## Cl-capped silicon (100)-(2×1) surface, one Cl on each atom of the dimers, reaction MoO2Cl2 → MoOCl* + O* + Cl* (in which further bonds part too, opening one of the surface's Si-Si bonds, with one of its O inserted into a bond of the surface), 1.18 nm² of surface per supercell
r²SCAN+rVV10 results
remark: not checked against measurements; other bonds change too
adsorbed-product state energy with respect to the isolated reactants: 0.90 eV

## amorphous 4:2:3 indium-gallium-zinc oxide, O atom (bonded to 1 In, 1 Ga and 1 Zn; 1.77 Å from the defect) at interstitial H (charge +1; as a hydroxyl; nearest metals Ga at 2.3 Å, Zn at 2.4 Å, Ga at 2.8 Å, In at 3.1 Å and Zn at 3.2 Å)
HSE06 on r²SCAN geometries results
remark: such values missed their lab check; a learned potential made the glass; the sign means little, as η is near 1
¹⁷O NMR quadrupolar coupling parameter C_Q: -3.89 MHz

## gaseous SiMe2(nPr), name: dimethyl(propyl)silicon
PBE0-D3(BJ)//ωB97X-D3(BJ) results
remark: this method's mean absolute error is over its lab check's limit
electron affinity (adiabatic): 0.80 eV

## wurtzite AlN with Sr on 8.33% of the cation sites and Ge on 8.33% of the cation sites, stress-free, one quasi-random Al40Sr4Ge4N48 cell
HSE results
remark: this method missed its lab check
calculated band-gap energy (counting any defect levels): 3.6 eV